DFT results

ωB97X-D3(BJ) run on gaseous GeMeI3⁻, doublet, anion of: triiodo(methyl)germane finished: lowest spin population on an individual iodine atom from Hirshfeld analysis = 0.21, maximum Hirshfeld net spin (α − β) at any one iodine centre = 0.22
ωB97X-D3(BJ) run on gaseous SiFI3⁺, doublet, cation of: fluorotriiodosilane finished: lowest spin population on an individual iodine atom from Hirshfeld analysis = -0.01, maximum Hirshfeld net spin (α − β) at any one iodine centre = 0.50